Task: estimate the r²SCAN result for Y3Pt4In4 (Immm).
Answer: shortest Pt–In bond length 2.72 Å and shortest Y–Pt bond length 3.03 Å